Computed values

formula, space group, system, theory, remark, result
(110) Co4Fe surface, #139, thickness t = 3.5 Å, PBE, -, E_vac − E_F 4.52 eV
HfSnSe2S2, P1, -, PBEsol, doubtful: the gap is so narrow that the bands may be crossed or inverted, calculated energy band gap 0.07 eV
As3GaIn2, #119, "neutral V_Ga center, 30-atom host supercell, chemical potentials taken from the elemental phases", PBEsol, -, formation energy E_f 3.21 eV
(010) AlAs6Ga5 surface, #8, thickness t = 6.1 Å, HSE06@PBE, -, E_vac − E_CBM 4.55 eV